DFT results

Q: What does rev-vdW-DF2 give for Co(tmeda)Cl adsorbed on Co/Si-terminated CoSi2(110) (tmeda: tetramethylethylenediamine) (remark: some starts fell apart, so it may be short-lived)?
A: The Co–Cl bond length in the adsorbate is 2.31 angstrom.